Calculated properties

According to HSE06 on r2SCAN geometries, an In atom (bonded to 5 O at 2.08 to 2.22 Å) in amorphous InGaZnO4 of low density (5.24 g/cm³) (defect-free, quenched sample 8) (remark: such values missed their lab check, which had only other elements; a learned potential made the glass) has a ¹¹⁵In quadrupolar coupling constant C_Q of 165 MHz.